First-principles data

Formula & Case & Method & Remark & 0 K thermochemical threshold energy [eV] \\
\hline
gas-phase dissociative electron attachment e⁻ + Cu(nacnac)(NH3) → Cu(NH3) + nacnac⁻ & nacnac: N,N'-dimethyl-2,4-pentanediiminato & r2SCAN-D4//ωB97X-D3(BJ) & not checked against measurements & 2.09 \\
dissociative ionization of gaseous Fe(CO)₂(NO)₂ to Fe(CO)₂(NO)⁺ + NO + 2e⁻ by electron impact & - & r2SCAN-D4//ωB97X-D3(BJ) & not checked against measurements & 10.25 \\
Cl-loss channel forming CClBr⁻ in DEA to gaseous CCl₂Br & - & CCSD(T)//ωB97X-D3(BJ) & not checked against measurements & 1.05 \\
polar dissociation of an isolated SiFClI₂ molecule to SiClI₂⁺ and F⁻ by electron impact & - & r2SCAN-D4//ωB97X-D3(BJ) & not checked against measurements & 10.33 \\
gas-phase dissociative electron attachment e⁻ + Sn(NMe2)3 → Sn(NMe2)2 + NMe2⁻ & - & r2SCAN-D4//ωB97X-D3(BJ) & not checked against measurements & 0.42 \\
gas-phase dissociative electron attachment e⁻ + InBr3(NHMe2) → InBr2(NHMe2)⁻ + Br & - & PBE0-D3(BJ)//ωB97X-D3(BJ) & not checked against measurements & 0.82 \\
gas-phase dissociative ionization e⁻ + GeCl3(OEt) → GeCl2(OEt) + Cl⁺ + 2 e⁻ & - & ωB97M-V//ωB97X-D3(BJ) & not checked against measurements & 16.86 \\
electron-induced dipolar dissociation (DD) of an isolated HfBr molecule into Hf⁺ and Br⁻ & - & B2GP-PLYP-D3(BJ)//ωB97X-D3(BJ) & not checked against measurements; includes a large, rough spin-orbit shift; spin-contaminated; an atom's spin-orbit lowering may be too small & 7.66 \\
the gas-phase dissociative ionization e⁻ + SnH2(NCMe) → SnH2⁺ (as loosely held pieces) + MeCN + 2 e⁻ & NCMe: acetonitrile & r2SCAN-D4//ωB97X-D3(BJ) & not checked against measurements & 8.50 \\
gas-phase electron-impact dissociative ionization ZrH₂F₂ + e⁻ → F⁺ + ZrH₂F + 2e⁻ & - & B2GP-PLYP-D3(BJ)//ωB97X-D3(BJ) & not checked against measurements & 24.28 \\
gas-phase dissociative electron attachment e⁻ + GeMe3(CH2Ph) → GeMe3 + CH2Ph⁻ & - & B2GP-PLYP-D3(BJ)//ωB97X-D3(BJ) & not checked against measurements & 2.18 \\
electron-attachment-induced cleavage of vapor-phase POBr into neutral PO and the atomic bromine anion & - & r2SCAN-D4//ωB97X-D3(BJ) & not checked against measurements & -0.10 \\
the gas-phase dissociative ionization e⁻ + HCS → CS⁺ + H + 2 e⁻ & - & PBE0-D3(BJ)//ωB97X-D3(BJ) & not checked against measurements & 13.66 \\
polar dissociation of an isolated SOF₂ molecule to SOF⁺ and F⁻ by electron impact & - & PBE0-D3(BJ)//ωB97X-D3(BJ) & not checked against measurements & 10.62 \\
H-loss channel forming CH₃CHCH⁻ in DEA to gaseous C₃H₆ & parent molecule: propene & PBE0-D3(BJ)//ωB97X-D3(BJ) & not checked against measurements & 3.99 \\
the gas-phase dissociative electron attachment e⁻ + Hhfac → CF3CCHC(O)CF3 + OH⁻ & parent molecule: hexafluoroacetylacetone (enol) & r2SCAN-D4//ωB97X-D3(BJ) & not checked against measurements & 3.46 \\
gas-phase ion-pair formation e⁻ + AlMe(nPr) → AlMe⁺ + nPr⁻ + e⁻ & - & B2GP-PLYP-D3(BJ)//ωB97X-D3(BJ) & not checked against measurements & 9.45 \\
gas-phase ion-pair formation e⁻ + InMeCl2 → InCl2⁻ + CH3⁺ + e⁻ & - & PBE0-D3(BJ)//ωB97X-D3(BJ) & not checked against measurements & 9.35 \\
gas-phase dissociative ionization e⁻ + HfCl(NMe2)2 → HfCl(NMe2) + NMe2⁺ + 2 e⁻ & - & r2SCAN-D4//ωB97X-D3(BJ) & not checked against measurements; the spin-orbit correction may lower a closed shell slightly too much; a ground state's spin is unsure; the ion is taken intact, though it has a lower isomer & 12.57 \\
gas-phase H₂O⁺ formation via e⁻ + AlCl(OH₂) → AlCl + H₂O⁺ + 2e⁻ & - & r2SCAN-D4//ωB97X-D3(BJ) & not checked against measurements & 12.69 \\
the gas-phase dissociative ionization e⁻ + Bi(NMe2) → Bi⁺ + NMe2 + 2 e⁻ & - & CCSD(T)//ωB97X-D3(BJ) & not checked against measurements; a ground state's spin is unsure; an atom's spin-orbit lowering may be too small & 8.77 \\
gas-phase dissociative electron attachment e⁻ + BMe2(OAc) → BMe2 + OAc⁻ & - & CCSD(T)//ωB97X-D3(BJ) & not checked against measurements & 2.54 \\
gas-phase electron-impact dissociative ionization Ni(PH₃) + e⁻ → Ni⁺ + PH₃ + 2e⁻ & - & r2SCAN-D4//ωB97X-D3(BJ) & not checked against measurements & 9.48 \\
gas-phase dissociative ionization e⁻ + InH(NMe2) → In(NMe2)⁺ + H + 2 e⁻ & - & CCSD(T)//ωB97X-D3(BJ) & not checked against measurements & 7.98 \\
gas-phase dissociative ionization e⁻ + BMe2F → BMeF + CH3⁺ + 2 e⁻ & - & CCSD(T)//ωB97X-D3(BJ) & not checked against measurements & 14.31 \\
gas-phase DEA channel IrH(PF₃)₂ + e⁻ → IrH(PF₃)⁻ + PF₃ & - & PBE0-D3(BJ)//ωB97X-D3(BJ) & not checked against measurements; includes a large, rough spin-orbit shift & -0.10 \\
the gas-phase ion-pair formation e⁻ + NbCl5(PH3) → NbCl5⁻ + PH3⁺ + e⁻ & - & B2GP-PLYP-D3(BJ)//ωB97X-D3(BJ) & not checked against measurements & 7.31 \\
the gas-phase dissociative ionization e⁻ + InMe(iBu) → InMe + iBu⁺ (rearranged) + 2 e⁻ & - & B2GP-PLYP-D3(BJ)//ωB97X-D3(BJ) & not checked against measurements & 7.38 \\
gas-phase dissociative ionization e⁻ + GeCp(OH) → Ge(OH)⁺ + Cp + 2 e⁻ & - & B2GP-PLYP-D3(BJ)//ωB97X-D3(BJ) & not checked against measurements & 9.74 \\
gas-phase dissociative electron attachment e⁻ + Se(iPr)Cl → SeCl + iPr⁻ & - & PBE0-D3(BJ)//ωB97X-D3(BJ) & not checked against measurements & 2.88 \\
the gas-phase dissociative ionization e⁻ + GeFCl2 → GeFCl⁺ + Cl + 2 e⁻ & - & CCSD(T)//ωB97X-D3(BJ) & not checked against measurements & 12.51 \\
gas-phase dissociative ionization e⁻ + InMe(Me-amd) → In(Me-amd)⁺ + CH3 + 2 e⁻ & Me-amd: N,N'-dimethylacetamidinato & ωB97M-V//ωB97X-D3(BJ) & not checked against measurements & 7.94 \\